{"compound": "SnHfSb", "space_group": "No. 129", "method": "DFT (r2SCAN)", "elastic constant C11 [GPa]": 164, "elastic constant C12 [GPa]": 77.9, "elastic constant C13 [GPa]": 48.1, "elastic constant C33 [GPa]": 192, "elastic constant C44 [GPa]": 39.4, "elastic constant C66 [GPa]": 96.7}
{"compound": "La6Au2ON", "space_group": "P21/c", "method": "r2SCAN+rVV10", "elastic constant C44 [GPa]": 34.0, "elastic constant C55 [GPa]": 21.4, "elastic constant C66 [GPa]": 28.1, "elastic constant C15 [GPa]": -0.4, "elastic constant C25 [GPa]": 1.0, "elastic constant C35 [GPa]": 1.0}
{"compound": "SnTiNiS₃", "space_group": "No. 11", "method": "DFT (r2SCAN)", "elastic constant C46 [GPa]": 7.7}
{"compound": "IrFe₃Si₄", "space_group": "No. 146", "method": "DFT (r2SCAN)", "elastic constant C11 [GPa]": 344, "elastic constant C12 [GPa]": 113, "elastic constant C13 [GPa]": 119, "elastic constant C33 [GPa]": 366, "elastic constant C44 [GPa]": 109, "elastic constant C14 [GPa]": -21.2}
{"compound": "SnHgEuS₄", "space_group": "No. 40", "method": "r2SCAN+rVV10", "elastic constant C44 [GPa]": 22.8, "elastic constant C55 [GPa]": 19.2, "elastic constant C66 [GPa]": 15.3}
{"compound": "GaTh", "space_group": "No. 62", "method": "DFT (r2SCAN)", "elastic constant C11 [GPa]": 133, "elastic constant C12 [GPa]": 53.9, "elastic constant C13 [GPa]": 56.4, "elastic constant C22 [GPa]": 130, "elastic constant C23 [GPa]": 40.9, "elastic constant C33 [GPa]": 153}
{"compound": "In₃ZnAsTe₄", "space_group": "No. 1", "method": "r2SCAN+rVV10", "elastic constant C44 [GPa]": 16.5, "elastic constant C55 [GPa]": 26.3, "elastic constant C66 [GPa]": 27.4, "elastic constant C14 [GPa]": 0.2, "elastic constant C15 [GPa]": -0.1, "elastic constant C16 [GPa]": 0.4}
{"compound": "GaAu₄La₂Ge₃", "space_group": "No. 115", "method": "DFT (r2SCAN)", "elastic constant C11 [GPa]": 146, "elastic constant C12 [GPa]": 65.9, "elastic constant C13 [GPa]": 89.2, "elastic constant C33 [GPa]": 135, "elastic constant C44 [GPa]": 43.7, "elastic constant C66 [GPa]": 33.8}